DFT results

Tl₃VSe₄ (I4̄3m), P at the Se position, 1 of 16 replaced
functional: LDA
remark: doubtful: it includes the strain energy of another functional's geometry
substitution energy: 2.16 eV

CdPtF₆ (R3̄), neutral F vacancy, 32 atoms per supercell
functional: LDA
net spin moment of the cell: 1 μB
largest spin moment on one atom: 0.683 μB

ZrNCl (R3̄m), two-dimensional crystal, layer count 2
functional: r2SCAN+rVV10
ionization potential: 6.86 eV

LaCu₂InO₄ (C2/m)
functional: r²SCAN
volume: 15.9 Å³/atom

LiBaGaF6 (P312), neutral H interstitial, 27-atom cell
functional: HSE06@PBE
computed widest gap near the Fermi level: 5.026 eV
computed gap between filled and empty levels: 5.026 eV
net spin moment of the cell: 1 μB
largest spin moment on one atom: 0.262 μB

PdNiGeSi (Pmn2₁)
functional: PW91
remark: doubtful: it includes the strain energy of another functional's geometry
formation energy: -0.40 eV/atom

zinc-blende SiGe (F-43m)
functional: PBEsol
bulk modulus: 81 GPa

alpha-W, (111) surface plane, 4.6 Å thick
functional: PBEsol
remark: doubtful
work function: 4.10 eV
expt.: work function 4.6 eV ((111) face, clean substrate before CO adsorption)